DFT results

[r2SCAN meta-GGA] TlUF6 (R-3m): crystallographic density D_x = 6.28 g/cc, formation energy ΔE_cp relative to the most competing phases = -25 meV atom⁻¹, cohesive energy of the solid = 5.00 eV atom⁻¹